DFT-r2SCAN gives CsSnIBr2 (P4/mmm) (+2% uniaxial strain along [110]) a volume per atom of 43 Å³/atom.

DFT-PBEsol predicts that monoclinic HfTaNb2C4 (C2/m, no. 12) has a volume per atom of 11 Å³/atom.

DFT-r2SCAN predicts that tetragonal Cd2HgTe3 (I-4m2, no. 119) has a volume per atom of 35 Å³/atom.

TPSS gives hexagonal LuGaO3 (P63/mmc, no. 194) (under biaxial strain of -0.5% in the (0001) plane) (remark: doubtful) a volume per atom of 12 Å³/atom.